Calculated properties

Formula, Space group, Case, Functional, Remark, Result
Lu2TaNbSe8, C2, -, r2SCAN, without LO-TO splitting, ω_max(Γ) 279 cm-1
magnesium yttrium nickel silicide (MgYNi2Si2), P-3m1, -, vdW-DF-C09, doubtful: it includes the strain energy of another functional's geometry, enthalpy of formation -0.67 eV atom⁻¹
TiAuAl, I4mm, -, WC, -, enthalpy of formation -0.47 eV atom⁻¹
francium silver bromide (FrAg4Br5), Immm, -, r2SCAN, -, conduction-band effective mass 0.26 m_e
niobium vanadium chloride (NbVCl6), I4/mmm, -, PBEsol, not the ground state, calculated density 2.741 g cm⁻³; ⟨d_NN⟩ 2.370 angstrom; cell length a 6.740 angstrom; c 9.510 angstrom; mean distance between the chlorine site and the 2 closest atoms 2.381 angstrom
In3NbTe2, I4/mmm, -, PBEsol, -, lowest ω_opt(Γ) (< 0 if imaginary) -48.90 cm-1
Sb2AlP2As, P-3m1, -, PBEsol, -, DOS near E_F (about ±0.2 eV) 0.380 states/eV per atom; VRH shear modulus G 40.86 GPa; VRH-averaged elastic modulus E 106.0 GPa; elastic stiffness coefficient c11 135.2 GPa; elastic stiffness coefficient c12 54.40 GPa; elastic stiffness coefficient c13 68.82 GPa
InHCl, I4/mmm, external pressure of 2 GPa, HISS, -, calculated bandgap 3.43 eV
LaCu2Ga3, P6/mmm, -, r2SCAN, -, room-temperature resistivity 16.0 μΩ-cm
calcium dioxide (CaO2), C2/c, -, SevenNet-0 (machine-learned potential), -, V/N 13.0 A^3/atom
ordered K0.5Na0.5ZnP, P4mm, fixed RbNaZn2P2 cell, LDA, -, lowest ω_opt(Γ) (< 0 if imaginary) 94.78 cm-1
W2S, P4/nmm, on the lattice of Nb2S, LDA, -, DOS near E_F (about ±0.2 eV) 0.869 states/eV per atom
ordered Si0.5Ge0.5SSe, C2/m, -, LDA, -, V/N 19.8 A^3/atom
lead tin selenide (PbSnSe2), P4/mmm, -, r2SCAN, -, cell length a 4.316 angstrom; c 6.103 angstrom; calculated density 7.068 g cm⁻³; ⟨d_NN⟩ 3.052 angstrom
Ta4Ni7Ir, C2/m, -, r2SCAN, -, average nearest-neighbor distance around Ir (CN = 12) 2.635 angstrom; average nearest-neighbor distance around Ni (CN = 12) 2.648 angstrom
Li2YO6I, R-3, -, PBEsol, -, static dielectric constant 14.1